First-principles data

transition-state theory on rev-vdW-DF2//r²SCAN+rVV10 gives tetrakis(dimethylamido)hafnium adsorbed on a full inhibitor layer of diethyl sulfide (bound by Et2S → C2H5S* + C2H5*; 2.5 per nm²), less one molecule per cell, on Ru(0001) (clean surface) (surface cell area 1.57 nm², p = 10 Pa) (remark: not checked against measurements; with estimated vibrations) a log10 of the equilibrium fractional coverage of the molecular (non-dissociated) precursor state at 250 °C, ignoring its reactions of -6.3.
transition-state theory on HSE06-D3(BJ)//r²SCAN+rVV10 predicts that B2H6 adsorbed on methyl-terminated amorphous SiO2 with residual OH (2.8 Si-CH3 and 1.4 OH per nm²), a model of SiOCH (surface cell area 1.45 nm², p = 10 Pa) (remark: not checked against measurements; one patch of a glass that a learned potential made; the slab may have a lower form) has a log10 of the equilibrium fractional coverage of the molecular (non-dissociated) precursor state at 250 °C, ignoring its reactions of -6.7.
transition-state theory on rev-vdW-DF2//r²SCAN+rVV10 gives tetrakis(dimethylamido)hafnium adsorbed on a full inhibitor layer of trimethoxy(propyl)silane (bound by Si(nPr)(OMe)3 → SiC5H13O2* + CH2O* + ½ H2; 2.0 per nm²), less one molecule per cell, on W(110) (clean surface) (surface cell area 1.48 nm², p = 10 Pa) (remark: not checked against measurements; the reference layer relaxed to a lower form; with estimated vibrations) a log10 of the equilibrium fractional coverage of the molecular (non-dissociated) precursor state at 250 °C, ignoring its reactions of -3.9.
transition-state theory on ωB97M-V//r²SCAN+rVV10 predicts that MoO2Cl2 adsorbed on a full inhibitor layer of iodoethane (bound by EtI + H* → C2H5* + HI; 4.5 per nm²), less one molecule per cell, on a-Al2O3 slab with 7.2 surface OH per nm² (surface cell area 1.11 nm², p = 10 Pa) (remark: not checked against measurements; one patch of a glass that a learned potential made; the slab has a lower form; with estimated vibrations) has a log10 of the equilibrium fractional coverage of the molecular (non-dissociated) precursor state at 400 °C, ignoring its reactions of -4.6.
transition-state theory on optB88-vdW//r²SCAN+rVV10 predicts that Mo(CO)6 adsorbed on a full inhibitor layer of C6H6 (bound by C6H6 → C6H5* + ½ H2; 2.6 per nm²), less one molecule per cell, on bare Mo(110) (1.54 nm² cell, gas at 10 Pa) (remark: not checked against measurements; the adsorbed molecule has taken so much charge that it has all but reacted; with estimated vibrations) has a log10 of the equilibrium fractional coverage of the molecular (non-dissociated) precursor state at 250 °C, ignoring its reactions of 0.0.
transition-state theory on optB88-vdW//r²SCAN+rVV10 gives pentakis(dimethylamido)tantalum adsorbed on a full inhibitor layer of butanethiol (bound by BuSH → C4H9S* + ½ H2; 6.1 per nm²) on bare Cu(111) (1.48 nm² cell, gas at 10 Pa) (remark: not checked against measurements; with estimated vibrations) a log10 of the equilibrium fractional coverage of the molecular (non-dissociated) precursor state at 250 °C, ignoring its reactions of -9.6.
transition-state theory on rev-vdW-DF2//r²SCAN+rVV10 gives MoO2Cl2 adsorbed on a full inhibitor layer of methanesulfonic acid (bound by MeSO3H + NH2* → CH3SO3* + NH3; 3.4 per nm²) on amorphous Si3N4 surface with 4.3 NH2 nm⁻² and 4.3 NH nm⁻² (surface cell area 1.16 nm², p = 10 Pa) (remark: not checked against measurements; one patch of a glass that a learned potential made; the slab has a lower form; with estimated vibrations) a log10 of the equilibrium fractional coverage of the molecular (non-dissociated) precursor state at 400 °C, ignoring its reactions of -9.3.
transition-state theory on optB88-vdW//r²SCAN+rVV10 predicts that MoCl5 adsorbed on a full inhibitor layer of aniline (bound by aniline → C6H6N* + H*; 1.7 per nm²) on bare amorphous HfO2 surface (surface cell area 1.19 nm², p = 10 Pa) (remark: not checked against measurements; one patch of a glass that a learned potential made; with estimated vibrations) has a log10 of the equilibrium fractional coverage of the molecular (non-dissociated) precursor state at 400 °C, ignoring its reactions of 0.0.
transition-state theory on r²SCAN+rVV10 gives Mo(C6H6)2 adsorbed on bare TiN(100) (1.16 nm² cell, gas at 10 Pa) (remark: not checked against measurements; a structure isn't fully relaxed) a log10 of the equilibrium fractional coverage of the molecular (non-dissociated) precursor state at 250 °C, ignoring its reactions of -4.1.